First-principles data

At the G0W0@ωB97X-D3(BJ)//ωB97X-D3(BJ) level, gaseous IrO2Cl (name: chlorodioxoiridium) (remark: not checked against measurements) shows an E$_{B}$ of occupied level 1 (numbered from the HOMO, degenerate levels grouped) of 10.5 eV, an E$_{B}$ of occupied level 2 (numbered from the HOMO, degenerate levels grouped) of 11.4 eV, an E$_{B}$ of occupied level 3 (numbered from the HOMO, degenerate levels grouped) of 12.4 eV, an E$_{B}$ of occupied level 4 (numbered from the HOMO, degenerate levels grouped) of 13.1 eV, an E$_{B}$ of occupied level 5 (numbered from the HOMO, degenerate levels grouped) of 13.4 eV and an E$_{B}$ of occupied level 6 (numbered from the HOMO, degenerate levels grouped) of 13.5 eV. According to rev-vdW-DF2, an ordered monolayer of the amine C18H39N (R-NH2 → RNH2*, R = octadecyl) on bare Ag(111) (4.63 molecules per nm², 1 per cell) (remark: not checked against measurements) has an energy of reaction per attached molecule starting from the unfunctionalised substrate and the gas (negative if downhill) of -1.88 eV, a reaction energy per unit area relative to the uncoated surface and gas-phase molecules (negative = favorable) of -8.7 eV/nm² and a bare-substrate work function of 4.77 eV. At the r2SCAN+rVV10 level, the reaction Co* + 2 HCl(g) + 2 pyridine(g) → Co vacancy holding 2 H + CoCl2(py)2(g) (py = pyridine) at a top Co atom (originally bonded to 5 O) on clean (100) surface of CoO (simulation cell with a 1.42 nm² cross-section parallel to the surface) (remark: not checked against measurements; a structure isn't fully relaxed) shows an overall energy of reaction per atom etched of -2.64 eV. At the harmonic transition-state theory on r2SCAN+rVV10//rev-vdW-DF2 level, the reaction Rh(acac)(cod)* → Rh(cod)* + acac* on Rh(211) precovered with 7.9 NH per nm² (1.78 nm² cell, acac: acetylacetonate, cod: 1,5-cyclooctadiene) (remark: the same calculation in rev-vdW-DF2 missed its lab check on clean surfaces' barriers; the slab's lower magnetic state isn't used; may be too fast, as any rise to the separated fragments isn't counted) shows a 200 °C forward rate constant, log10(k/s⁻¹) of 3.2, a 300 °C forward rate constant, log10(k/s⁻¹) of 4.9 and a 400 °C forward rate constant, log10(k/s⁻¹) of 6.1. According to transition-state theory on r2SCAN+rVV10, the reaction Si-O + H2S → Si-SH + H-O of one molecule with one Si-O bond in Si$_{30}$C$_{10}$O$_{55}$H$_{30}$ supercell representing OSG (SiCOH) with 1 terminal methyl per 3 Si (for one 1.62 Å Si–O bond chosen for its low-energy transition state, attacked Si coordinated by 4 O, leaving O by 2 Si, Si–O–Si angle 122°) (remark: not checked against measurements; the glass is a bond-switching model; may be several orders of magnitude too high; no tunnelling or back reaction) has a decadic logarithm of the rate coefficient in s⁻¹ for a molecule in the site neighbouring the bond at 25 °C of -14.6 and a common logarithm of the rate per bond in s⁻¹ at sorption equilibrium with 1 bar of gas at 25 °C of -14.7. At the HSE06 on r2SCAN geometries level, O interstitial at the As-core Lomer dislocation in gallium(III) arsenide (space group F$\bar{4}$3m) (Burgers vector 1/2⟨110⟩, line along ⟨110⟩, glide plane (001), core structure: 5/7 ring, one defect per 16.0 Å of line) (remark: the same calculation in r2SCAN missed its lab check in Si; may be much too strong, as the cell's other dislocations add to the shear; includes the potential of a charged line, which depends on the cell; the crystal between the cell's cores is strongly sheared) shows an E$_{b}$ to the dislocation, attraction positive, E$_{F}$ − E$_{VBM}$ = 47% of E$_{g}$, q = -2 at the core and 0 in the bulk of 1.55 eV and a segregation energy to the dislocation for charge state -2, sign chosen so that positive means attraction of 2.78 eV. At the LAK on r2SCAN geometries level, an H atom (neighbours Zn at 1.69 Å (which has 3 O), Zn at 1.88 Å (4 O); nearest O at 2.58 and 2.71 Å) at an O vacancy with one H 2.8 Å away (charge -1; as H on metal; the missing O was bonded to 1 Ga and 2 Zn; the metals nearest to the vacant site are Zn at 1.5 Å, Ga at 1.6 Å, Zn at 1.9 Å, Zn at 3.2 Å and Zn at 3.5 Å) in non-crystalline Ga-Zn oxide of metal composition Ga:Zn = 1:5 (remark: such values missed their lab check, which had only other elements; a learned potential made the glass; metals trap two of the electrons, and in HSE06 such forms are almost never as stable as charge +1) shows an electric quadrupole coupling constant C_Q of the ²H nucleus of 0.040 MHz and a η (EFG) of 0.72. According to r2SCAN-D4//ωB97X-D3(BJ), the gas-phase ligand exchange Co(EtCp)2 + AlH3 → CoH(EtCp) + AlH2(EtCp) (remark: not checked against measurements) has an enthalpy change of the reaction at 298 K of 116.2 kJ mol⁻¹. At the ωB97M-V//ωB97X-D3(BJ) level, the gas-phase dissociative ionization e⁻ + Ti(SiH3)(NMe2)3 → Ti(SiH3)(NMe2)2⁺ (rearranged) + NMe2 + 2 e⁻ (remark: not checked against measurements; a ground state's spin is unsure) shows a thermodynamic threshold (T = 0 K) of 9.45 eV. According to HSE06+D3(BJ), an O vacancy with 2 N in place of 2 O beside it near the interface of amorphous HfO2 on monolayer MoS2 (a-HfO$_{2}$ side of interface 1, d = 1.1 Å) (remark: one site in one model) has a net spin moment of the cell at charge 0 of 0.00 μB. According to r2SCAN meta-GGA, an O atom (bonded to 1 Ga and 2 Zn; 2.68 Å from the defect) at an O vacancy (charge +2; the missing O was bonded to 4 Zn; nearest metals Zn at 2.4 Å, Zn at 2.5 Å, Zn at 2.7 Å, Zn at 2.8 Å and Zn at 3.2 Å) in non-crystalline Ga-Zn oxide of metal composition Ga:Zn = 1:2 (remark: not checked against measurements; a learned potential made the glass; without the cell's charged background, about 0.2 eV higher per unit of positive charge; with the core hole its sign may differ) has an O 1s binding energy shift without final-state effects, relative to the O average in the defect-free film of -0.15 eV and an initial-state ΔBE(O 1s) vs. the same atom without the defect of 0.15 eV. According to HSE06 on r2SCAN+rVV10 geometries, polar orthorhombic (Pca21) HfO$_{2}$ with Ba on 3.12% of the cation sites and W on 3.12% of the cation sites (zero stress, one Hf$_{30}$BaWO$_{64}$ SQS supercell, coherent switching, oxygen moving across the cation planes, Pbcm pathway) (remark: not checked against measurements) has an energy barrier for polarization reversal of 177.5 meV per formula unit. At the rev-vdW-DF2 level, the splitting of surface-bound SiH$_{3}$Br into surface-bound SiH$_{3}$ and one bromine adatom on the molybdenum/silicon-terminated (110) face of tetragonal MoSi$_{2}$ (remark: this method missed its lab check; it probably has a faster way to split) shows a barrier height from the adsorbed reactant to the transition state of 0.08 eV and a transition-state level on the energy profile, with the gas-phase reactant as zero of -1.71 eV. According to optB86b-vdW on r2SCAN geometries, Be on Al's site in OsAl (space group Pm-3m) (rich limits set by the pure elements or spontaneous vacancies, ignoring other compounds) (remark: not checked against measurements) has a Be impurity formation energy in the Os-rich limit, referenced to bulk Be of 0.35 eV and a Be impurity formation energy in the Al-rich limit, referenced to bulk Be of 1.09 eV. At the r2SCAN+rVV10 level, the reaction Si-O + HBr → Si-Br + H-O of one molecule with one Si-O bond in HfSiO$_{4}$ (amorphous) (for the bond that gave the lowest TS in the search) (remark: barely checked against measurements; a learned potential made the glass; probably about 0.2 eV too low, to judge by coupled cluster on molecules; the search is unsure in glasses with a metal; the molecule may have easier ways to react; counts from a state in which the molecule or bond has already parted; the attacked bond doesn't fully break; a higher saddle may lie on the way; the molecule is no longer intact at the start) shows an activation energy relative to the molecule's lowest-energy state next to the bond of 0.55 eV. According to r2SCAN meta-GGA, an In atom (bonded to 6 O; 3.17 Å from the defect) at interstitial H (charge -1; as a hydroxyl; nearest metals Ga at 2.5 Å, In at 2.7 Å, In at 2.9 Å, In at 2.9 Å and In at 2.9 Å) in amorphous In-Ga-Zn oxide (In:Ga:Zn = 10:1:1) (remark: such values missed their lab check, which had only other elements; a learned potential made the glass; metals trap two of the electrons, and in HSE06 such forms are almost never as stable as charge +1) has a ¹¹⁵In nuclear quadrupole coupling constant (C_Q) of -329 MHz and a η (EFG) of 0.81. At the r2SCAN meta-GGA level, an O atom (bonded to 1 In, 1 Ga and 2 Zn; to 1 Ga and 3 Zn without the defect; 2.42 Å from the defect) at an O vacancy with one H 3.5 Å away (charge -1; as H on metal; the missing O was bonded to 1 Ga and 3 Zn; the metals nearest to the vacant site are Zn at 1.5 Å, Ga at 1.7 Å, Zn at 2.0 Å, In at 3.3 Å and Ga at 3.5 Å) in amorphous In-Ga-Zn oxide (In:Ga:Zn = 3:2:1) (remark: such values missed their lab check; a learned potential made the glass; metals trap two of the electrons, and in HSE06 such forms are almost never as stable as charge +1) shows a nuclear quadrupole coupling constant C_Q of ¹⁷O of 2.37 MHz and a η (EFG) of 0.52. At the DD-r2SCAN level, Hf on Al's site next to interstitial H in wurtzite AlN (space group P63mc) (in its lowest form at each charge) (remark: the pair may not be bound; not checked against measurements) shows an ε(2+/0) − E$_{v}$ of 2.85 eV, a pressure dependence of the (+2/0) level above E$_{V}$, d(E$_{T}$ − E$_{V}$)/dP of 3 meV/GPa and a linear pressure coefficient of E$_{CBM}$ − ε(+2/0) of 41 meV/GPa. At the r2SCAN+rVV10 level, restructured fluorinated hexagonal La$_{2}$O$_{3}$(0001) bearing F, with 0.8 O per nm² each replaced by 2 F (simulation cell with a 1.20 nm² cross-section parallel to the surface) shows a number of severed backbonds in the slab cell of 0. According to DFT (PBEsol), the band of the antisymmetric Si-H stretch of SiH3 bonded to C (mixed with the antisymmetric Si-H stretch of SiH3 bonded to Si; one mode per cell) at the reacting site after the step Si2H6(g) → SiH3* + SiH3* (at the two atoms of one dimer (bare Si and bare C)) on otherwise H-covered Si(001)-2×1 (2.4 nm² cell) (remark: the product may have lower forms) has an average bond length for the stretching mode of 1.500 angstrom. According to LAK on r2SCAN geometries, InAlP$_{2}$ (space group P-4m2) with 12.5% of the Al atoms replaced by Ge (1.4×10²¹ cm⁻³) (ordered alloy, neutral dopants in a periodic supercell, undoped r2SCAN lattice parameters, without SOC) (remark: not checked against measurements; one dopant per cell can't show mixed charge states) has a no. of free carriers per dopant (host conduction or valence band) of 0.00. At the RPBE+D4 level, interfacial Cl in the Mo(110)/two-layer graphene coincidence supercell (solute density one per 1.12 nm², 16:22 coincidence cell, 6.2° rotation, graphene strained by -0.1% and -2.6%) (remark: the same calculation in r2SCAN missed its lab check; an idealized interface, with no sites tried inside the graphene; a lower, rearranged form isn't counted; its dispersion energy is unsure; its electronic state is unsure) shows a Rice-Wang cohesion enhancement per segregant atom on the graphene fracture face (negative values indicate embrittlement) of 0.61 eV. At the HSE06 hybrid DFT level, a F interstitial defect in ordered Mg$_{0.5}$Zn$_{0.5}$O (space group Pmc2$_{1}$) (chemically ordered alloy) (remark: the guest may have taken a host atom's site) shows a nearest-neighbour distance d$_{NN}$ of F (neighbour: Mg), charge +1 of 2.02 angstrom. According to r2SCAN meta-GGA, an Y-on-Al substitution in rhodium aluminide (space group Pm$\bar{3}$m) has a net Bader charge of yttrium of 1.55 e, a local magnetic moment on Y of 0 μB, a trace of the relaxation volume tensor of 13.1 Å3, a minimum Y-Rh distance of 2.69 angstrom and a minimum Y-Al distance of 3.03 angstrom. According to HSE06 on r2SCAN geometries, a Zn atom (bonded to 4 O and 1 H; to 4 O without the defect; 2.00 Å from the defect) at interstitial H (charge -1; as H on metal; nearest metals Zn at 1.7 Å, Zn at 1.9 Å, Zn at 2.0 Å, Zn at 3.1 Å and Zn at 3.4 Å) in In-Ga-Zn oxide (amorphous, 1:3:6 metal atomic ratio) (remark: such values missed their lab check; a learned potential made the glass; usually not the lowest form at this charge; includes a lasting rearrangement of the glass) has a ⁶⁷Zn quadrupole coupling constant (C_Q) of -26.6 MHz. At the PBEsol ΔSCF on r2SCAN+rVV10 geometries level, a C atom (in C3H9OSi; bonded to 3 H and Si; one of 2 alike) of the adsorbed product of the step O-SiMe3* + H2O2 → O-SiMe2(OMe)* + H2O (earlier: SiMe3(NMe2) binds at O-H and loses NMe2 as HNMe2) on α-cristobalite SiO2(101) with 4.9 single silanols per nm² (coverage 0.61 per nm²) (remark: not checked against measurements; the product may have lower forms) shows a C 1s core-level shift relative to C bonded to 3 H and one Si in gas-phase SiMe3(NMe2) of 0.16 eV. At the HSE06 hybrid DFT level, interstitial H in amorphous Ga-Zn oxide (Ga:Zn = 1:1) (remark: a learned potential made the glass; the activation energy is too high, to judge by measurements) shows a σ(E$_{m}$) for long-range migration from the deepest site, over samples, q = +1 of 0.12 eV. According to ωB97X-D3(BJ), the transition state of the gas-phase silylation Sn(N(CH3)2)4 + SiH4 → Sn(N(CH3)2)3(SiH3) + HN(CH3)2 (singlet path) has a bond-forming H···N distance of 1.16 angstrom and a Mayer bond order of the forming H-N bond of 0.52. At the BEEF-vdW on rev-vdW-DF2 geometries level, an ordered monolayer of the thiol C6H6S (R-SH → RS* + ½ H2, R = phenyl) on clean Ni(111) single-crystal surface (Γ = 3.21 molecules nm⁻², 1/cell) (remark: not checked against measurements) shows a bare-substrate work function of 5.28 eV. According to r2SCAN+rVV10 on r2SCAN geometries, decohesion at a (10$\bar{1}$0) layer of chlorine atoms substituting for nitrogen in tantalum mononitride (space group P$\bar{6}$m2) (WC-type structure, 2.95 Cl per nm² or 1 per 4 primitive surface cells, neutral cell, cleaved between planes 1.70 Å apart, N-terminated on one side and Ta-terminated on the other) (remark: not checked against measurements; r2SCAN probably overstates the clean faces' magnetism; the clean faces are a reconstruction, which may need heat to form) has a change in relaxed ideal work of fracture per Cl atom (energy at the new surface minus that in the bulk, negative if embrittling) of -5.71 eV, a relative change in relaxed cleavage energy compared with the pristine crystal of -54.7 % and a relaxed work of separation W$_{sep}$ (both surfaces combined) of 2.24 J/m². At the ωB97M-V//ωB97X-D3(BJ) level, the gas-phase dissociative ionization e⁻ + ZrCl3(SMe) → ZrCl3 + SMe⁺ (rearranged) + 2 e⁻ (remark: not checked against measurements) shows a thermodynamic threshold (T = 0 K) of 11.37 eV. According to RPBE on r2SCAN geometries, Sb on Ta's site in Ta4N5 (space group I4/m) (rich limits set by the pure elements or spontaneous vacancies, ignoring other compounds) (remark: not checked against measurements) has a Sb impurity formation energy in the Ta-rich limit, referenced to bulk Sb of 6.47 eV and a Sb impurity formation energy in the N-rich limit, referenced to bulk Sb of 4.70 eV.